DFT results

crystal, system, theory, remark, "E_th (thermochemical, 0 K) [eV]"
gas-phase dissociative ionization e⁻ + RhMe(CO)3 → RhMe(CO)2⁺ + CO + 2 e⁻, -, PBE0-D3(BJ)//ωB97X-D3(BJ), not checked against measurements, 9.43
"gas-phase dissociative ionization e⁻ + Rh(MeCp)(C4H6) → Rh(MeCp)⁺ + 1,3-C4H6 + 2 e⁻", ligand: butadiene, r2SCAN-D4//ωB97X-D3(BJ), not checked against measurements, 9.76